Simulation summary

r2SCAN on r2SCAN+rVV10 geometries run on vacuum-separated ZrO2 (111) slab containing 6 cation planes and constructed from the non-centrosymmetric orthorhombic structure (space group Pca2_1), polar axis c, with 1 × (OH⁻ added on the positive face and H⁺ added on the negative face), doped with 1 La for Zr and 1 interstitial H per 46 Å² cell, dopants in the outermost cation layer at the polarization's negative face (remark: the same calculation in r2SCAN+rVV10 missed its lab check) finished: segregation energy relative to the film center (negative if favorable) = -2.069 eV per La
LDA on r2SCAN+rVV10 geometries run on wurtzite AlN (10-10) slab model (space group P63mc, 6 cation layers, no substrate), 3×2 cell with bare faces: 1 La substituted for Al, 92 Å² cell, dopant layer = 2nd cation layer from the surface (remark: the same calculation in r2SCAN+rVV10 missed its lab check) finished: segregation energy relative to the film center (negative if favorable) = -0.584 eV per La
PBEsol on r2SCAN+rVV10 geometries run on freestanding Hf0.5Zr0.5O2 membrane with (111) faces and 6 cation layers, derived from the monoclinic P21/c polymorph, Hf and Zr in alternate planes, bare, doped with 1 La for Hf and 1 interstitial H per 49 Å² cell, dopants in the outermost cation layer (remark: the same calculation in r2SCAN+rVV10 missed its lab check) finished: segregation energy relative to the film center (negative if favorable) = -2.496 eV per La
LDA on r2SCAN+rVV10 geometries run on a free-standing (101) film of 6 cation layers cut from anatase (I41/amd) TiO2, 2×1 cell, bare, doped with 1 La for Ti and 1 F for O per 39 Å² cell, dopants in the outermost cation layer (remark: the same calculation in r2SCAN+rVV10 missed its lab check) finished: segregation energy relative to the film center (negative if favorable) = -1.797 eV per La
r2SCAN+rVV10 run on vacuum-separated HfO2 (010) slab containing 6 cation planes and constructed from the non-centrosymmetric orthorhombic structure (space group Pca2_1), polar axis c, 2×1 cell, bare, doped with 1 La for Hf and 1 interstitial H per 53 Å² cell, dopants in the outermost cation layer at the face with the higher vacuum level before doping (remark: this method missed its lab check) finished: segregation energy relative to the film center (negative if favorable) = -2.139 eV per La